Computed values

[RPBE//rev-vdW-DF2] reaction of adsorbed NH3 with adsorbed O to give adsorbed NH2 and adsorbed OH on Mo(110) pre-covered with 10.7 O atoms per nm², simulation cell of 1.12 nm² in the surface plane (remark: not checked against measurements; the layer has a lower arrangement that the search missed): reaction energy (each species adsorbed separately) = 0.50 eV
[optB88-vdW//r2SCAN+rVV10] H-terminated Si(100)-(2×1), one H per surface dimer atom, reaction Si-H* + SiH4 → Si-SiH3* + H2, lateral cell area: 1.18 nm² (remark: not checked against measurements): reaction energy (from the separated reactants to the adsorbed products) = -0.27 eV, reaction energy (from the separated reactants to the separated products) = -0.22 eV, desorption energy of the gaseous product = 0.05 eV
[RPBE//rev-vdW-DF2] Rh(CH2CHCH2)3* dissociation into Rh(CH2CHCH2)2* and CH2CHCH2* on Rh(111) (remark: this method puts whole depositions too far uphill): reaction energy (each species adsorbed separately) = -1.63 eV
[HSE06-D3(BJ)//r2SCAN+rVV10] a-SiO2 with an OH site density of 4.1 sites/nm², reaction O-[C3H9Si]* + Ru(acac)2(CO)2 → O-Ru(acac)(CO)2* + [C3H9Si]acac (Ru(acac)2(CO)2 = bis(acetylacetonato)dicarbonylruthenium) at a full inhibitor layer of (dimethylamino)trimethylsilane (bound by SiMe3(NMe2) + H* → SiC3H9* + C2H7N; 2.8 per nm²), less one molecule per cell,, lateral cell area: 1.45 nm² (remark: not checked against measurements; one patch of a glass that a learned potential made; the slab has a lower form): reaction energy (from the separated reactants to the adsorbed products) = 1.63 eV, reaction energy (from the separated reactants to the separated products) = 1.77 eV
[rev-vdW-DF2] elementary step *Ti(NH2)F2 → *Ti(HF)(NH)F on the N/Ti-terminated (100) surface of TiN (remark: this method puts whole depositions too far uphill): reaction energy (each species adsorbed separately) = 2.16 eV
[r2SCAN+rVV10//rev-vdW-DF2] elementary step cyclo-C5* → CCCCC* on the Ru(10-15) surface, ring-C5: a ring of bare carbon atoms (remark: not checked against measurements): reaction energy (each species adsorbed separately) = -2.08 eV
[optB88-vdW//r2SCAN+rVV10] a-Si3N4 with an areal density of 4.3 per nm² for NH2 and 4.3 per nm² for NH, reaction N-H* + HfCl4 → N-HfCl3* + HCl, lateral cell area: 1.16 nm² (remark: not checked against measurements; its edge-sharing tetrahedra may be unusually reactive; one patch of a glass that a learned potential made; the slab has a lower form): reaction energy (from the separated reactants to the adsorbed products) = -1.24 eV, reaction energy (from the separated reactants to the separated products) = -0.76 eV, desorption energy of the gaseous product = 0.48 eV
[RPBE//rev-vdW-DF2] the reaction RuF4* → RuF3* + F* on Al-terminated RuAl(100) precovered with 11.2 F per nm², 1.07 nm² cell (remark: this method puts whole depositions too far uphill; the surface itself rearranges; the layer rearranges into a higher form than its reference, and a lower one may exist): reaction energy (each species adsorbed separately) = 0.10 eV
[ωB97M-V//r2SCAN+rVV10] hydroxylated monoclinic HfO2(-111), with 2.3 terminal OH and 2.3 bridging OH per nm², reaction O-H* + HfCp(NMe2)3 → O-Hf(C5H5)(NMe2)2* + HNMe2 (first ligand exchange), 1.31 nm² cell (remark: not checked against measurements; other bonds change too): reaction energy (from the separated reactants to the separated products) = -2.97 eV, reaction energy (from the separated reactants to the adsorbed products, before desorption) = -2.61 eV
[rev-vdW-DF2//r2SCAN+rVV10] clean (110) surface of tungsten, reaction Hf(MeCp)2Me(OMe) → C14H19HfO* + H* (by C-H scission; Hf(MeCp)2Me(OMe) = methoxo(methyl)bis(methylcyclopentadienyl)hafnium), lateral cell area: 1.13 nm² (remark: not checked against measurements): reaction energy (from the separated reactants to the adsorbed products) = -3.34 eV
[r2SCAN+rVV10//rev-vdW-DF2] the reaction Al(dmap)(CH3)* → Al(dmap)* + CH3* on Ni(111), dmap: 1-dimethylamino-2-propoxide (remark: this method puts whole depositions too far uphill): reaction energy (each species adsorbed separately) = -0.16 eV
[rev-vdW-DF2] reaction Ti(CH3NCH2)(N(CH3)2)* → Ti(N(CH3)2)* + CH3NCH2* on Si-terminated C49-TiSi2(021) (axes a < c < b) (remark: this method puts whole depositions too far uphill): reaction energy (each species adsorbed separately) = 0.08 eV